[r2SCAN meta-GGA] Zn segregated to the coincidence interface between Rh(111) and TiN(001), one solute per 1.00 nm² of interface, lattice-matched at 16:11 surface cells with a 4.3° twist, mismatch strain of 2.4% and -0.8% taken up by TiN (remark: not checked against measurements; an idealized interface, with no sites tried inside the TiN; the host has moments that may be an artifact): free-surface segregation energy in rhodium, solute on the Rh fracture surface, referenced to a bulk substitutional site (negative if bound) = -0.56 eV